First-principles data

crystal, symmetry, case, functional, remark, result
Ta4N3, I4/mmm, "interstitial Na, vacancy-ordered rock-salt structure", optB86b-vdW on r2SCAN geometries, not checked against measurements, heat of solution of Na from bulk sodium 8.49 eV
otherwise H-covered diamond(111), -, "reaction BH3(g) → BH2* + H* (dissociative adsorption) at two neighbouring top atoms (bare C and bare C), 0.88 nm² cell", r2SCAN+rVV10, a structure isn't fully relaxed; its electronic state is in doubt, "zero-point correction to ΔE_rxn, from the separated reactants to the product 0.24 eV"
the gas-phase oxidative addition Ru(CO)4 + GeH4 → RuH(GeH3)(CO)4, -, -, ωB97X-D3(BJ), -, Hirshfeld charge of Ru in the first reactant 0.13 e; Ge–H interatomic distance for the bond undergoing reaction in the second reactant 1.53 Å; Mayer bond index for the Ge-H bond that reacts in the second reactant 0.96; Hirshfeld charge on Ge in the second reactant 0.24 e
4H-SiC, P63mc, "Be on Si's site next to Ga on Si's site, 4H polytype, charge 0, spin 1/2, on the hexagonal site of Si and the hexagonal site of Si, about C1 symmetry, nucleus: C with 4 Si at 1.87 to 1.91 Å, 3.06 Å from the atom with the most spin", PBEsol on HSE06 geometries, not fully relaxed; probably depends on the cell's size, A_iso(¹³C) 4.49 MHz; b(¹³C) (where A∥ = a + 2b) 4.62 MHz; Voronoi spin population of the atom 0.043 electrons